DFT results

Task: estimate the r2SCAN meta-GGA result for cubic cesium hexafluorotantalate in No. 206.
Answer: electronic dielectric constant 2.00, lowest optical phonon frequency at Γ -25 1/cm and max. Gamma-point phonon frequency (incl. LO/TO splitting) 688 1/cm